Simulation summary

TS2 for cleavage of the Ga–O bond of the Ga₂O₃ model cluster GaF₂(H₂O)-OGa(OH)₂(H₂O) by H₃PO₄ in water, 3 further explicit waters, etchant at 1 mol/L, a path on which the metal first binds the new group; at this point: Ga-O breaks | ωB97M-V/SMD//B3LYP-D4 | Wiberg bond index of the Ga–O bond to the leaving group 0.07 | central Ga atomic charge (IAO) 1.40 e | q_IAO(leaving O) -0.83 e
first activated complex formed as HCl splits the gallium–oxygen bond of Ga(OH)₂(H₂O)-OGa(OH)₂(H₂O) (a cluster mimicking Ga₂O₃) in aqueous solution, 3 further explicit waters, etchant at 1 mol/L, its parts already together, a path on which the metal first binds the new group; at this point: Ga-Cl forms and H transfer | ωB97M-V/SMD//B3LYP-D4 | Wiberg bond index of the Ga–O bond to the leaving group 0.47 | central Ga atomic charge (IAO) 1.23 e | q_IAO(leaving O) -0.82 e | forming-bond Ga–Cl Wiberg index 0.44